Calculated properties

formula, case, functional, remark, result
isolated neutral Kr–Ta atom pair, "b = 0 trajectory on the lowest electronic state found, as a function of relative translational energy", scalar-relativistic r2SCAN, not checked against measurements, closest-approach distance at 300 eV 0.928 Å; closest-approach distance at 1000 eV 0.683 Å; closest-approach distance at 3000 eV 0.505 Å
Ni vacancy at the Al-terminated NiAl(111) surface (CsCl structure), most stable bulk-truncated termination, RPBE, the same calculation in r2SCAN missed its lab check on pure metals' adatoms; this ideal face wouldn't be stable in equilibrium, "diffusion barrier E_m 1.66 eV; total activation energy of diffusion (E_form + E_mig), stoichiometric crystal at 300 °C 2.69 eV"
single N atom adsorbed on a suspended 2H-MoTe2 monolayer, -, dielectric-dependent range-separated hybrid r2SCAN, the same atoms are lower as another defect; such values missed their lab check, (0/-1) charge transition level above the VBM 1.37 eV; (0/-1) charge transition level below the CBM 0.53 eV; vacuum-aligned ε(0/-1) -4.03 eV
H2SO4 attack on a Si(OH)F2-OSiH3 cluster representing SiO2 with Si–O bond rupture in aqueous medium, "1 M pre-complexed etchant, +3 explicit H2O, associative route", ωB97M-V/C-PCM//B3LYP-D4, "this method missed its lab check; in ωB97M-V/SMD it lies below a neighboring minimum, so is no barrier from that side", Gibbs free energy of the second transition state (H transfer) relative to the separated reactants at 25 °C 62.7 kJ mol⁻¹
4-layer stack of InSe in AbbA CaaC AbbA BccB stacking, "stacking order: bottom → top, anions: uppercase", HSE06 on r2SCAN+rVV10 geometries, not checked against measurements, valence band edge vs. the vacuum level above the top surface (at 0.11 of the way along Γ→K) -5.925 eV; layer-projected weight of the valence band maximum (VBM) on layer 1 from the bottom 14 %; layer-projected weight of the valence band maximum (VBM) on layer 2 from the bottom 36 %; layer-projected weight of the valence band maximum (VBM) on layer 3 from the bottom 35 %; layer-projected weight of the valence band maximum (VBM) on layer 4 from the bottom 14 %; zone-center conduction-band minimum (CBM) measured from the upper-surface vacuum level -4.416 eV
HfCp2Cl2 adsorbed on amorphous Al2O3 with 7.2 OH per nm², "coverage 0.90 per nm², intact", HSE06-D3//r2SCAN+rVV10, "not checked against measurements; one small patch, and a learned potential made the glass; the surface is metastable, as it has a lower form", binding energy to the surface (negative if bound) -1.53 eV
substitutional Cu on the Ta site in amorphous Cu50Ta50, averaged over sites, DFT-r2SCAN, a learned potential made the glass, q_Bader(Cu) -0.48 e; Bader volume of Cu 14.0 Å3; local moment on the Cu atom 0.0 μB; nearest-neighbour distance from Cu 2.46 Å
"aminated monoclinic HfO2(001), with 3.8 bridging NH2 and 3.8 bridging OH per nm²", "recoil ejection of OH from the surface, OH launched as a whole along the outward normal, its O having 2 bonds to surface Hf and lying 1.69 Å below the outermost atom, 1.06 nm² surface cell, T = 0 K", HSE06 on r2SCAN geometries, not checked against measurements, energy required to fully detach neutral OH without re-optimisation of either fragment 6.50 eV
β-ZrF4(100) with one added ZrF4 unit, "ligand transfer F* + SiCl4 → Cl* + SiFCl3, which hands Cl to the added Zr atom (originally bonded to 6 F), 1.54 nm² cell", HSE06-D3(BJ)//r2SCAN+rVV10, r2SCAN+rVV10 missed its lab check on barriers, "E(TS) − E(adsorbed state) 0.73 eV; relative energy of the transition state, with the separated reactants as zero 0.20 eV; backward barrier from the adsorbed product state 0.97 eV; E_a,overall (largest rise from any state to a later one, incl. desorption) 0.73 eV"
"P42/nmc-phase Hf0.5Zr0.5O2 whose cation sites are 12.5% Sm and whose O sites are 3.12% vacant, the vacancies compensating the dopant", "σ = 0, single SQS configuration, Hf14Zr14Sm4O62", DFT-HSE06, "not checked against measurements; the tetragonal cell is distorted, and is tetragonal only on average; nearer to cubic than to tetragonal; 4f levels left out", calculated VBM–CBM gap (counting any defect levels) 5.64 eV
surface decomposition of SiHBr2* to SiBr2* + H* on the Si termination of Mo3Si(110), -, optB88-vdW//rev-vdW-DF2, the same calculation in rev-vdW-DF2 missed its lab check, "E_TS − E_IS, with the adsorbed reactant as initial state 0.53 eV"
α-cristobalite SiO2(101) surface with 4.9 single silanol groups per nm², "band of the Hf-Cl stretch of Cl bonded to Hf (the higher in wavenumber of 2 such; one mode per cell) at the reacting site after the step O-HfCl3* + N2H4 → O-HfCl2(NHNH2)* + HCl (earlier: HfCl4 binds at O-H and loses Cl as HCl), in-plane cell area of 1.6 nm²", rev-vdW-DF2, "not checked against measurements; the product may have lower forms; less sure, as it couples to atoms that were held", out-of-plane IR intensity per cell 16 km/mol